Computed values

We ran r2SCAN meta-GGA on ordered Ga₀.₅Al₀.₅N (R3̄m, no. 166) (at 12 GPa) and found that its lattice constant a is 2.881 Å, its lattice constant c is 14.12 Å, its density is 6.120 g/cm³, its mean distance to the nearest neighbour is 2.023 Å, its shortest distance from Al to its first shell of neighbours is 2.008 Å and its longest distance from Al to its first shell of neighbours is 2.008 Å.

We ran r2SCAN+D3(BJ) on SbPS (P1) and found that its lattice constant a is 4.490 Å, its lattice constant b is 5.948 Å, its lattice constant c is 6.770 Å, its density is 3.901 g/cm³, its mean distance to the nearest neighbour is 2.255 Å and its mean distance from Sb to its 2 nearest neighbours is 2.528 Å.

When CdPb₂S₃ (Immm, no. 71) is calculated with r2SCAN meta-GGA, the lattice constant a is 4.055 Å, the lattice constant b is 5.896 Å, the lattice constant c is 12.31 Å, the density is 7.029 g/cm³, the mean distance to the nearest neighbour is 2.803 Å and the shortest distance from Cd to its first shell of neighbours is 2.726 Å.

When YHOSe (P2₁/m, no. 11) (-3% biaxial strain in the (001) plane) is calculated with HSE06 hybrid DFT, the lattice constant a is 5.527 Å, the lattice constant b is 3.879 Å, the lattice constant c is 6.551 Å, the density is 4.741 g/cm³, the mean distance to the nearest neighbour is 1.754 Å and the shortest distance from Se to its first shell of neighbours is 2.754 Å.

We ran r2SCAN meta-GGA on Bi₂Ca₂Sr₃O₂ (P4̄m2, no. 115) and found that its lattice constant a is 4.959 Å, its lattice constant c is 9.902 Å, its density is 5.408 g/cm³ and its mean distance to the nearest neighbour is 2.675 Å.

When BeCdO2 (I-42d) is calculated with r2SCAN meta-GGA, the lattice constant a is 4.665 Å, the lattice constant c is 7.678 Å, the density is 6.098 g/cm³, the mean distance to the nearest neighbour is 1.804 Å, the shortest distance from Cd to its first shell of neighbours is 2.227 Å and the longest distance from Cd to its first shell of neighbours is 2.227 Å.

We ran HSE06 hybrid DFT on TiLa₂CaO₆ (R3̄, no. 148) and found that its lattice constant a is 5.845 Å, its lattice constant c is 13.75 Å, its density is 5.653 g/cm³ and its mean distance to the nearest neighbour is 2.074 Å.

We ran rVV10 on Hf3N2 (C2/m) and found that its lattice constant a is 5.611 Å, its lattice constant b is 3.240 Å, its lattice constant c is 8.068 Å, its density is 13.12 g/cm³, its mean distance to the nearest neighbour is 2.291 Å and its mean distance from Hf to its 3 nearest neighbours is 2.306 Å.